Computed values

| formula | symmetry | case | functional | remark | isotropic ¹⁷O hyperfine coupling a [MHz] | axial ¹⁷O hyperfine coupling b (A∥ = a + 2b) [MHz] | quadrupole coupling eQVzz/h of ¹⁷O [MHz] | net spin on the atom (in its Voronoi cell) [electrons] |
|---|---|---|---|---|---|---|---|---|
| HfO2 | Pca21 | N on O's site next to Si on Hf's site, charge 0, spin 1/2, on the O site with 3 Hf at a mean 2.10 Å, about C1 symmetry, nucleus: O with 1 Si at 1.73 Å and 2 Hf at 2.19 to 2.46 Å, 2.4 Å from the atom with the most spin | PBEsol on HSE06 geometries | this charge is never the stable one; the electron may be partly the host's own | -25.4 | -16.2 | -3.50 | 0.099 |